SrCa5Mg3 (P6_3/mcm); r²SCAN; PDOS(EF) of strontium 4d orbitals per eV per atom of Sr: 1.07; PDOS(EF) of calcium 3d orbitals per eV per atom of Ca: 0.79
Ru6Ga5Sb (Immm); r²SCAN; PDOS(EF) of ruthenium 4d orbitals per eV per atom of Ru: 1.13; PDOS(EF) of gallium 4s orbitals per eV per atom of Ga: 0.037; PDOS(EF) of gallium 4p orbitals per eV per atom of Ga: 0.11; PDOS(EF) of antimony 5s orbitals per eV per atom of Sb: 0.037; PDOS(EF) of antimony 5p orbitals per eV per atom of Sb: 0.10
PdPtAgB (R3m); r²SCAN; PDOS(EF) of palladium 4d orbitals per eV per atom of Pd: 0.13; PDOS(EF) of platinum 5d orbitals per eV per atom of Pt: 0.14; PDOS(EF) of silver 4d orbitals per eV per atom of Ag: 0.039; PDOS(EF) of boron 2p orbitals per eV per atom of B: 0.20
Sr3Ga4Si2 (C2/m); r²SCAN; PDOS(EF) of strontium 4d orbitals per eV per atom of Sr: 0.43; PDOS(EF) of gallium 4s orbitals per eV per atom of Ga: 0.016; PDOS(EF) of gallium 4p orbitals per eV per atom of Ga: 0.20; PDOS(EF) of silicon 3p orbitals per eV per atom of Si: 0.16